Computed values

Co (P63/mmc), in shear on (10-10) along [0001], other stresses relaxed by DFT (PBEsol) -> minimum Co–Co distance at maximum stress among atoms that are neighbors in the unstrained crystal 2.36 Å, max. Co-Co interatomic distance at max. stress (zero-strain neighbor list) 2.62 Å